Computed values

At the r2SCAN+rVV10 level, Heusler Rh2CuSn in Fm-3m shows a spin polarisation of the current, negative for the minority spin of 0.00 %, a root-mean-square Fermi velocity of 6.15 10⁵ m/s, a lowest plasma frequency of any direction of 5.18 eV, a resistivity times mean free path of 13.3 10⁻¹⁶ Ω m², a resistivity times mean free path, along the best axis of 13.3 10⁻¹⁶ Ω m² and a resistivity times mean free path, along the worst axis of 13.3 10⁻¹⁶ Ω m².
At the r²SCAN level, MoIr3 in Pm-3m shows a spin polarisation of the current, negative for the minority spin of 17 %, a lowest plasma frequency of any direction of 6.54 eV, a highest plasma frequency of any direction of 6.54 eV, a resistivity times mean free path of 7.5 10⁻¹⁶ Ω m², a resistivity times mean free path, along the best axis of 7.5 10⁻¹⁶ Ω m² and a resistivity times mean free path, along the worst axis of 7.5 10⁻¹⁶ Ω m².
According to r²SCAN, LuCu5 in F-43m has a spin polarisation of the current, negative for the minority spin of 0.00 %, a lowest plasma frequency of any direction of 4.10 eV, a highest plasma frequency of any direction of 4.10 eV, a resistivity times mean free path of 13.2 10⁻¹⁶ Ω m², a resistivity times mean free path, along the best axis of 13.2 10⁻¹⁶ Ω m² and a resistivity times mean free path, along the worst axis of 13.2 10⁻¹⁶ Ω m².
At the r²SCAN level, Nb6Ni16Ge7 in Fm-3m shows a spin polarisation of the current, negative for the minority spin of 0.00 %, a lowest plasma frequency of any direction of 1.80 eV, a highest plasma frequency of any direction of 1.80 eV, a resistivity times mean free path of 26.8 10⁻¹⁶ Ω m², a resistivity times mean free path, along the best axis of 26.8 10⁻¹⁶ Ω m² and a resistivity times mean free path, along the worst axis of 26.8 10⁻¹⁶ Ω m².
At the r²SCAN level, VCo4Ga3 in I4/mmm shows a spin polarisation of the current, negative for the minority spin of 0.00 %, a lowest plasma frequency of any direction of 1.21 eV, a highest plasma frequency of any direction of 4.21 eV, a resistivity times mean free path of 15.4 10⁻¹⁶ Ω m², a resistivity times mean free path, along the best axis of 11.0 10⁻¹⁶ Ω m² and a resistivity times mean free path, along the worst axis of 80.9 10⁻¹⁶ Ω m².
At the r²SCAN level, B2 FeCo in Pm-3m shows a spin polarisation of the current, negative for the minority spin of 81 %, a lowest plasma frequency of any direction of 7.20 eV, a highest plasma frequency of any direction of 7.20 eV, a resistivity times mean free path of 9.6 10⁻¹⁶ Ω m², a resistivity times mean free path, along the best axis of 9.6 10⁻¹⁶ Ω m² and a resistivity times mean free path, along the worst axis of 9.6 10⁻¹⁶ Ω m².
At the r²SCAN level, ErV2Al20 in Fd-3m shows a spin polarisation of the current, negative for the minority spin of 0.00 %, a lowest plasma frequency of any direction of 2.70 eV, a highest plasma frequency of any direction of 2.70 eV, a resistivity times mean free path of 28.4 10⁻¹⁶ Ω m², a resistivity times mean free path, along the best axis of 28.4 10⁻¹⁶ Ω m² and a resistivity times mean free path, along the worst axis of 28.4 10⁻¹⁶ Ω m².
At the r²SCAN level, Ir4Zn3Si in I4/mmm shows a spin polarisation of the current, negative for the minority spin of 0.00 %, a lowest plasma frequency of any direction of 6.32 eV, a highest plasma frequency of any direction of 6.72 eV, a resistivity times mean free path of 11.4 10⁻¹⁶ Ω m², a resistivity times mean free path, along the best axis of 11.0 10⁻¹⁶ Ω m² and a resistivity times mean free path, along the worst axis of 12.2 10⁻¹⁶ Ω m².